Simulation summary

AgAu5Al2 [Immm, No. 71] | r2SCAN | average Bader charge of Ag 0.14 e | average Bader charge of Au -0.72 e | average Bader charge of Al 1.74 e
Tl2GeF7 [P1] | r2SCAN | average Bader charge of Tl 1.18 e | average Bader charge of Ge 2.78 e | average Bader charge of F -0.73 e
Zr2CuC [Cmcm, No. 63] | r2SCAN | average Bader charge of Zr 1.62 e | average Bader charge of Cu -1.06 e | average Bader charge of C -2.17 e
Li2LaAlH8 [P-1, No. 2] | r2SCAN | average Bader charge of Li 0.88 e | average Bader charge of La 1.88 e | average Bader charge of Al 2.34 e | average Bader charge of H -0.75 e
SrLaCuSe3 [Cmcm] | r2SCAN+rVV10 | average Bader charge of Sr 1.53 e | average Bader charge of La 1.81 e | average Bader charge of Cu 0.27 e | average Bader charge of Se -1.20 e
ZrCuGa2 [P4/mmm, No. 123] | r2SCAN | average Bader charge of Zr 1.37 e | average Bader charge of Cu -0.47 e | average Bader charge of Ga -0.45 e
CmO(OH) [P2_1/m, No. 11] | r2SCAN | average QTAIM charge on Cm 2.12 e | average Bader charge of O -1.33 e | average Bader charge of H 0.55 e
Fe2(PO4)Cl [C2/c, No. 15] | r2SCAN+U | average Bader charge of Fe 1.49 e | average Bader charge of P 3.89 e | average Bader charge of O -1.54 e | average Bader charge of Cl -0.71 e
Ba3Ag4In4 [C2/m] | r2SCAN | average Bader charge of Ba 1.27 e | average Bader charge of Ag -0.65 e | average Bader charge of In -0.30 e
Ba3Au4Ge4 [Immm, No. 71] | r2SCAN | average Bader charge of Ba 1.32 e | average Bader charge of Au -0.79 e | average Bader charge of Ge -0.21 e
CuFe5O8 [F-43m, No. 216] | r2SCAN+U | average Bader charge of Cu 0.94 e | average Bader charge of Fe 1.86 e | average Bader charge of O -1.28 e
Cr5Se8 [C2/m, No. 12] | r2SCAN | average Bader charge of Cr 1.24 e | average Bader charge of Se -0.77 e